Calculated properties

According to HISS, N on the O site (N<sub>O</sub>) in monoclinic hafnium(IV) oxide (P2<sub>1</sub>/c) (O site in a shell of 3 Hf, mean radius 2.08 Å, charge states +2 and +1 with net moments of 1 μB and 0 μB respectively, the +2 state being metastable) (remark: one charge is never the lowest (negative U); the host also self-traps holes; such values missed their lab check) has a vertical optical emission energy, defect to valence band, charge +1 before capture of 0.68 eV and an E<sub>opt</sub> (vertical), hole photoionization to the valence band from charge +2 of 3.63 eV.